Computed values

AlH(CH3)2F* + TaF4* -> Ta(CH3)F4* + AlH(CH3)F* on Al-terminated Al3Ta (110) by harmonic transition-state theory on optB88-vdW//rev-vdW-DF2 (remark: the same calculation in rev-vdW-DF2 missed its lab check on barriers) -> log₁₀(k_1/s⁻¹), forward step, per site with θ = 1 for each adsorbed reactant, T = 200 °C -5.4, log₁₀(k_1/s⁻¹), forward step, per site with θ = 1 for each adsorbed reactant, T = 300 °C -2.7, log₁₀(k_1/s⁻¹), forward step, per site with θ = 1 for each adsorbed reactant, T = 400 °C -0.8, log10 of the reverse reaction rate per site in s⁻¹ at unit coverages and 300 °C -0.5
the reaction Ru(CH2CHCH2)2* → Ru(CH2CHCH2)* + CH2CHCH2* on Ru(0001) by harmonic transition-state theory on RPBE//rev-vdW-DF2 (remark: the barrier may be far too high, as the path may not begin at the reactant's lowest pose) -> log10 of the forward rate coefficient in s⁻¹ at 200 °C 9.5, log10 of the forward rate coefficient in s⁻¹ at 300 °C 10.2, log10 of the forward rate coefficient in s⁻¹ at 400 °C 10.6, log10 of the reverse reaction rate per site in s⁻¹ at unit coverages and 300 °C 4.5
Heusler ScPd2Ga, r2SCAN structure by PBEsol + Boltzmann transport with a constant mean free path (remark: not checked against measurements; the lattice has imaginary phonons at 295 K in one or more functionals) -> three-axis average of the transverse orbital MR at a field-mean free path product of 100 T nm 0.94 %, three-axis average of the transverse orbital MR at a field-mean free path product of 1000 T nm 28 %, orbital Δρ_∥/ρ_0 averaged over three axes at Bℓ = 100 T·nm 0.32 %, orbital Δρ_∥/ρ_0 averaged over three axes at Bℓ = 1000 T·nm 8.2 %
aqueous cleavage of the Ge-O bond of GeH3-OH by H2O2 (keeping its O-O bond), 3 further explicit waters, etchant at 1 mol/L, associative path by DLPNO-CCSD(T)/CBS//B3LYP-D4 plus ωB97M-V/SMD solvation (remark: this method missed its lab check) -> Gibbs energy change ΔG for forming the prereaction complex from the separated reactants at 25 °C 23.8 kJ/mol, ΔG(separated reactants → TS1) for Ge-O formation with 4 H transfers at 25 °C 110.8 kJ/mol, G(adduct intermediate) − G(separated reactants) at 25 °C 35.0 kJ/mol, Gibbs free energy of the product complex relative to the separated reactants at 25 °C 25.9 kJ/mol
RuO2_ads → RuO_ads + O_ads step on the Ru/Si-terminated surface of CsCl-type RuSi(110) by RPBE//rev-vdW-DF2 (remark: the barrier may be too low, as DFT didn't follow the whole path; the barrier may be far too high, as the path may not begin at the reactant's lowest pose) -> saddle-point energy with respect to the gaseous reactant -2.24 eV
Zr5SiSb3 [P63/mcm], r2SCAN structure by LAK + Boltzmann transport with a constant mean free path (remark: the same calculation in r2SCAN missed its lab check) -> ordinary Hall effect (OHE) coefficient in a weak a-axis magnetic field at 295 K (negative for electrons) -22.4 ×10⁻¹⁰ m³/C, weak-field ordinary Hall constant at 295 K for a c-axis field (positive if hole-like) -1.76 ×10⁻¹⁰ m³/C, 295 K ordinary Hall coeff. (low field, avg. over directions, − for electrons, + for holes) -15.5 ×10⁻¹⁰ m³/C
reaction WSCl3(g) + e⁻ → WSCl2⁺(g) + Cl⁻(g) + e⁻ by ωB97M-V//ωB97X-D3(BJ) (remark: not checked against measurements) -> E_th (thermochemical, 0 K) 8.54 eV
scission of surface-bound CH2C(CH)O into surface-bound CH2CO and CH on Ni(111) by rev-vdW-DF2 (remark: this method missed its lab check) -> E_a from the adsorbed reactant 0.53 eV